{"formula": "Pd_2 on H-terminated Si(100)-(2×1), one H per dimer atom", "case": "lowest-energy structure found, surface reactions included", "xc": "HSE06+D3(BJ)//r2SCAN+rVV10", "remark": "the same calculation in r2SCAN+rVV10 missed its lab check; an atom lies within the surface; it reacts with the surface, and a lower structure may well be missing", "binding energy per atom relative to isolated adatoms (positive = bound) [eV]": -0.05, "per-atom atomization energy of the supported cluster, to free atoms and the bare surface [eV]": 3.59}
{"formula": "a 2-atom Ni cluster on hydroxylated monoclinic HfO2(-111), with 2.3 terminal OH and 2.3 bridging OH per nm²", "case": "lowest form found, unreacted with the surface", "xc": "DFT (PBEsol)", "remark": "the same calculation in r2SCAN+rVV10 missed its lab check", "binding energy per atom relative to isolated adatoms (positive = bound) [eV]": -0.29, "dissociation energy for loss of one atom as an isolated adatom [eV]": -0.58, "energy per metal atom referenced to the bulk phase of the metal [eV]": 2.33, "per-atom atomization energy of the supported cluster, to free atoms and the bare surface [eV]": 3.13}